When SnHgK2Te2Se2 [Fmm2, No. 42] is calculated with HSE06, the calculated min. direct gap is 1.69 eV, the calculated electronic band gap Eg with SOC included is 1.60 eV and the calculated minimum direct band gap with spin-orbit coupling is 1.69 eV.